r2SCAN+rVV10 run on titanium-doped Hf0.5Zr0.5O2 in the polar Pca2_1 phase, Ti on 12.5% of cation sites, σ = 0, one Hf14Zr14Ti4O64 SQS supercell, coherent polarization reversal with polar/spacer layer exchange (remark: this method missed its lab check; another path to the same state is lower; real films switch at far lower fields) finished: intrinsic coercive field from the path's steepest slope (forward) = 10.2 MV/cm, intrinsic coercive field from the path's steepest slope (backward) = 10.3 MV/cm
DFT-LDA run on vacancy-compensated Gd-doped Pca2₁ ZrO2, Gd on 6.25% of cation sites and vacancies on 1.56% of O sites, ε = +1% (biaxial), (001) film, Zr30Gd2O63 SQS supercell, uniform P reversal along the tetragonal-mediated path (remark: the same calculation in r2SCAN+rVV10 missed its lab check; real films switch at far lower fields) finished: intrinsic coercive field from the path's steepest slope (forward) = 5.8 MV/cm, intrinsic coercive field from the path's steepest slope (backward) = 4.7 MV/cm
r2SCAN meta-GGA run on polar orthorhombic (Pca21) ZrO2 with Er on 6.25% of the cation sites and compensating vacancies on 1.56% of the O sites, stress-free, one quasi-random Zr30Er2O63 cell, uniform polarization reversal through the tetragonal structure (remark: the same calculation in r2SCAN+rVV10 missed its lab check; real films switch at far lower fields) finished: intrinsic coercive field from the path's steepest slope (forward) = 7.5 MV/cm, intrinsic coercive field from the path's steepest slope (backward) = 6.0 MV/cm
DFT-LDA run on wurtzite Ga0.75Sc0.25N containing 12.5 at.% gadolinium relative to total cations, no applied stress, one quasirandom Ga30Sc12Gd6N48 supercell, single-domain homogeneous reversal by way of the h-BN-type structure (remark: the same calculation in r2SCAN+rVV10 missed its lab check; real films switch at far lower fields) finished: intrinsic coercive field from the path's steepest slope (forward) = 17.7 MV/cm, intrinsic coercive field from the path's steepest slope (backward) = 17.9 MV/cm